TiMoSeS [P3m1], -1.5% uniaxial strain along [11-20] | PET-OMAD-S (machine-learned potential) | energy relative to the unstrained cell: 1.995 meV/atom | uniaxial stress, positive in tension: -2.877 GPa
MgZn₂O₃ [P3m1, trigonal], ε_biax = -0.75% in the (0001) plane | PBE | energy relative to the unstrained cell: 1.161 meV/atom | mean in-plane stress, positive in tension: -1.850 GPa